Computed values

tetragonal lanthanum palladium oxide La2Pd2O5 (No. 84), N dopant on an O site / r2SCAN, against HSE06's band edges / donor ionization energy ΔED from the conduction band edge: 2.35 eV / defect acceptor level above the valence band edge: 1.61 eV / deepest defect transition level, from the nearer of the VBM and CBM: 1.26 eV / acceptor PL peak energy: 1.13 eV / classical carrier capture barrier ΔEb: 0.68 eV
larnite (C2S), Cu interstitial / r2SCAN, against HSE06's band edges / donor ionization energy ΔED from the conduction band edge: 1.44 eV / defect acceptor level above the valence band edge: 5.20 eV / deepest defect transition level, from the nearer of the VBM and CBM: 1.95 eV
ErBO3 (C2/c), interstitial H / r2SCAN, against HSE06's band edges (remark: 4f levels left out) / donor ionization energy ΔED from the conduction band edge: 3.33 eV / defect acceptor level above the valence band edge: 4.11 eV / deepest defect transition level, from the nearer of the VBM and CBM: 3.33 eV / defect formation energy of the +1 hydrogen interstitial at the valence band edge with respect to gaseous H2: -1.80 eV
tetragonal GaBeHgCuTe4 (No. 82), H interstitial / r2SCAN+rVV10, against HSE06's band edges / donor ionization energy ΔED from the conduction band edge: 0.76 eV / defect acceptor level above the valence band edge: 0.40 eV / deepest defect transition level, from the nearer of the VBM and CBM: 0.40 eV / formation energy of interstitial H⁺ with the Fermi level at the valence band maximum: 1.51 eV